First-principles data

Q: What does rVV10 give for WTe$_{3}$ (space group No. 63)?
A: The density of states N(E) averaged over approximately E$_{F}$ ± 0.2 eV is 0.445 states/eV per atom.

Task: estimate the PET-OMat-S (machine-learned potential) result for N-Nb$_{2}$O$_{5}$ ((001) plane strained biaxially by -3.6%, remaining dimensions unchanged).
Answer: strain energy E$_{s}$ 44.20 meV atom⁻¹ and average in-plane normal stress (+ tensile, − compressive) -13.00 GPa

Task: estimate the PBEsol+SOC result for TaNb2P3 (space group Immm) (at 3 GPa).
Answer: computed bandgap 0.00 eV

Task: estimate the BEEF-vdW result for Sr$_{2}$PbO$_{4}$ (space group No. 139).
Answer: elastic constant C$_{13}$ 58.51 GPa, elastic constant C$_{33}$ 186.2 GPa, elastic constant C$_{44}$ 46.61 GPa, ν (Hill average) 0.267, isotropic aggregate V$_{P}$ 4.968 km s⁻¹ and transverse acoustic velocity v$_{T}$ in polycrystalline form 2.800 km s⁻¹